Calculated properties

Within r2SCAN meta-GGA, Mg2BeO3 (Pm) is found to have a density ρ of 3.42 g/cm^3, an E_hull (compound itself excluded from the hull) of 38 meV atom⁻¹ and an E_coh of 5.56 eV/atom.
Within r2SCAN+rVV10, Mg5Se3 (R-3m) is found to have a density ρ of 3.31 g/cm^3, an E_hull (compound itself excluded from the hull) of 136 meV atom⁻¹, an E_coh of 3.12 eV/atom and a Fermi-level density of states of 0.05 per eV per atom.
CdFNaO (P4/mmm) was studied in r2SCAN+rVV10, where its density ρ equals 5.65 g/cm^3, its E_hull (compound itself excluded from the hull) equals 32 meV atom⁻¹ and its E_coh equals 3.67 eV/atom.
Within r2SCAN meta-GGA, Ga2LaO6Y (Fddd) is found to have a density ρ of 5.90 g/cm^3, an E_hull (compound itself excluded from the hull) of 33 meV atom⁻¹ and an E_coh of 6.05 eV/atom.